DFT results

DFT (r2SCAN) gives hexagonal ZnRbAs in #194 a hole mass (harmonic mean over directions) of 0.126 m_e.